Sn2GeSiO8 (Cmmm), Bi substituting for Sn, 1 in 4
functional: PBE
remark: doubtful
computed widest band gap in the vicinity of the Fermi level: 0.569 eV

tetragonal TiWO4 (titanium tungsten oxide) (No. 119), (100) facet, film 3.9 angstroms in thickness
functional: PBEsol
workfunction: 4.00 eV

Ge5Si7 (P1), In substituting for Ge (site 5 of 5), 1 in 10
functional: PBEsol
remark: doubtful
substitution energy: 1.16 eV

tetragonal intermetallic W2Mo (No. 139), (001) facet, film 14.2 angstroms in thickness
functional: WC
DOS within ~0.2 eV of E_F: 0.824 states/eV per atom

Ti2N2O (Cmc21)
functional: PBE
mean electronic dielectric constant ε_∞: 5.993

MgCoGeO4 (Imma), Ga substituting for Ge, 1 in 4
functional: PBEsol
substitution energy: -0.29 eV

SnSi3CGe3 (Cm)
functional: HSE06
computed widest band gap in the vicinity of the Fermi level: 0.668 eV
computed HOMO-LUMO gap: 0.668 eV

CuPt-ordered GaInAs2, (11-20) facet, film 6.2 angstroms in thickness
functional: LDA
computed band gap: 0.34 eV
observed: Ga0.5In0.5As (alloy, F-43m): band gap = 0.72 eV (polycrystal, 300 K, direct, n = 5e16 to 2.5e18 cm-3, photoconductivity)

monoclinic TaNbP2 (tantalum niobium phosphide) (No. 8)
functional: PBEsol
DOS within ~0.4 eV of E_F: 0.211 states/eV per atom

trigonal intermetallic Cu2Al3 (No. 164), (10-10) facet, film 14.4 angstroms in thickness
functional: PBE+D3(BJ)
remark: doubtful: it includes the strain energy of another functional's geometry
surface energy per unit area: 1.92 J/m²

NaZnSb (P4/nmm), (100) surface, 8.8 Å film
functional: r²SCAN
average nearest-neighbor distance: 2.820 Å
film thickness (nucleus to nucleus): 6.824 Å
shortest interatomic distance: 2.604 Å

InGa2P3 (P63mc), neutral In-on-Ga antisite (site 2 of 2), 36-atom cell, from the pure elements
functional: r2SCAN+D4+SOC
remark: doubtful: it includes the strain energy of another functional's geometry
formation enthalpy: 0.22 eV

Tl2VCS (P-6m2), (11-20) surface, 3.5 Å film
functional: r²SCAN
surface energy per unit area: 0.63 J/m²

trigonal GaAl2AsSb2 (No. 156)
functional: PET-OMat-S (machine-learned potential)
second-order elastic constant C44: 28.03 GPa

rhombohedral MgCdAl3GaO8 (No. 160)
functional: MACE-MPA-0+D3(BJ) (machine-learned potential)
E_f: -2.70 eV/atom

ThFeB4 (Cmmm)
functional: r²SCAN
E_f: -0.49 eV/atom

tetragonal MnFeGe4 (manganese iron germanide) (No. 97), (100) facet, film 11.9 angstroms in thickness
functional: PBE
magnetic moment per atom: 0.56 μB/atom

Hf5ZrN6 (P-62m)
functional: PET-MAD-S 1.6 (machine-learned potential)
volume per atom: 11.6 Å³ per atom

HfSe2, neutral Se vacancy in a sheet, 36-atom cell
functional: LDA
remark: doubtful
net spin magnetic moment per cell: 0.071 Bohr magnetons

tetragonal PtS, (101) facet, film 6.0 angstroms in thickness
functional: r²SCAN
computed band gap: 0.00 eV
observed: bulk PtS (P42/mmc): band gap = 0.64 eV (thermal gap)

rhombohedral Si2GeSn (No. 160), (11-20) facet, H-terminated 8.1 Å slab
functional: PBEsol
nucleus-to-nucleus film thickness excluding hydrogen atoms: 6.420 Å
smallest separation between two non-hydrogen atoms: 2.364 Å

WC-type MoP, P-site Se (SeP), 25% Se-doped, under -0.8% (0001) epitaxial strain
functional: PBE
a-axis length: 3.215 Å
c: 3.274 Å
doped-site bond distance d_avg, averaged over the 6 nearest neighbours: 2.506 Å
relative change in volume per atom: 2.038 %

orthorhombic Li3AgPd2H4 (lithium silver palladium hydride) (No. 38)
functional: PBEsol
DOS within ~0.4 eV of E_F: 0.109 states/eV per atom

Si2As2O (Cmc21), (010) surface, 12.6 Å film
functional: HSE06@PBE
electron affinity: 4.18 eV

tetragonal SnCSi14 (No. 111), neutral Si vacancy (VSi) (site 5 of 5), calculated in a cell of 32 atoms
functional: HSEsol
computed HOMO-LUMO gap: 0.184 eV

triclinic Si8CGe7 (No. 1), neutral antisite Si on the Ge sublattice (SiGe) (site 2 of 4), 32-atom supercell, referenced to the pure elements
functional: LDA
remark: doubtful: it includes the strain energy of another functional's geometry
formation enthalpy: 0.04 eV

orthorhombic TiNbSi4 (titanium niobium silicide) (No. 22), (110) facet, film 6.3 angstroms in thickness
functional: PET-OMAD-S (machine-learned potential)
surface energy per unit area: 2.53 J/m²

3C-SiC (No. 216), (110) facet, H-terminated 4.7 Å slab
functional: RPBE
computed lowest direct bandgap: 3.048 eV
observed: bulk SiC (3C, F-43m): smallest direct gap = 6.0 eV (298 K)

cubic MgZnAl4O8 (magnesium zinc aluminum oxide) (No. 216)
functional: SevenNet-0 (machine-learned potential)
shear sound speed (polycrystalline): 4.734 km/s
Debye temperature (elastic): 736.0 K

Sc2InN3 (Immm), (010) surface, 9.1 Å film
functional: PET-MAD-S 1.6 (machine-learned potential)
surface energy per unit area: 1.21 J/m²

monoclinic Li3Zn2SbO6 (No. 12), (010) facet, film 13.4 angstroms in thickness
functional: PBEsol
electron affinity: 3.09 eV

tetragonal BaCaW2O8 (barium calcium tungsten oxide) (No. 82)
functional: PBE
m_h* (harmonic average over directions): 2.658 m_0
E_mix (ref. CaWO4 and BaWO4, both I41/a): 35.32 meV per atom